{"formula": "PbB2ZrO6", "sg": "R-3", "xc": "DFT (PBEsol)", "directionally averaged hole effective mass (harmonic mean) [mₑ]": 1.863, "Voigt–Reuss–Hill shear modulus [GPa]": 45.67, "Young's modulus (Voigt–Reuss–Hill average) [GPa]": 120.6, "stiffness matrix element C11 [GPa]": 245.0, "stiffness matrix element C12 [GPa]": 90.35}
{"formula": "orthorhombic Ga2MgGeN4", "sg": "Pmm2", "xc": "mBJ", "remark": "doubtful", "directionally averaged hole effective mass (harmonic mean) [mₑ]": 1.422}
{"formula": "NaScRuH6", "sg": "F-43m", "case": "on the lattice of NaLaRuH6", "xc": "PBEsol+U+SOC", "remark": "doubtful", "directionally averaged hole effective mass (harmonic mean) [mₑ]": 6.951}
{"formula": "GaFeTa2O8", "sg": "Cm", "xc": "DFT (PBEsol)", "directionally averaged hole effective mass (harmonic mean) [mₑ]": 3.138, "largest on-site spin moment [μ_B]": 3.992}
{"formula": "Tl4MnSnF12", "sg": "R-3m", "case": "at 6 GPa", "xc": "LAK", "directionally averaged hole effective mass (harmonic mean) [mₑ]": 1.648, "largest on-site spin moment [μ_B]": 2.778}
{"formula": "rhombohedral Al4In3As4P3", "sg": "R3m", "xc": "r2SCAN meta-GGA", "directionally averaged hole effective mass (harmonic mean) [mₑ]": 0.262}
{"formula": "orthorhombic HfLaNO2", "sg": "Imma", "case": "at 2.5 GPa", "xc": "DFT (PBEsol)", "remark": "doubtful", "directionally averaged hole effective mass (harmonic mean) [mₑ]": 0.491}
{"formula": "Si6H16O4P2", "sg": "P-1", "xc": "DFT-LDA", "directionally averaged hole effective mass (harmonic mean) [mₑ]": 1.809}
{"formula": "tetragonal AlNaSiS4", "sg": "I-4", "xc": "vdW-DF-C09", "directionally averaged hole effective mass (harmonic mean) [mₑ]": 1.469}
{"formula": "rhombohedral BaNa4As2", "sg": "R-3m", "case": "+1% biaxial strain in the (10-10) plane", "xc": "r2SCAN meta-GGA", "directionally averaged hole effective mass (harmonic mean) [mₑ]": 0.386, "strain energy per atom [meV per atom]": 0.895, "mean biaxial stress (tension positive) [GPa]": 0.552}
{"formula": "monoclinic In2MgSe2S2", "sg": "C2", "xc": "DFT (PBEsol)", "directionally averaged hole effective mass (harmonic mean) [mₑ]": 0.387, "Voigt–Reuss–Hill shear modulus [GPa]": 15.64, "Young's modulus (Voigt–Reuss–Hill average) [GPa]": 40.31, "νH": 0.288, "longitudinal wave speed cL in a polycrystal [km/s]": 3.494}
{"formula": "rhombohedral WSc6O12", "sg": "R-3", "case": "+2.4% biaxial strain in the (0001) plane, other dimensions held", "xc": "r2SCAN meta-GGA", "remark": "doubtful", "directionally averaged hole effective mass (harmonic mean) [mₑ]": 5.150}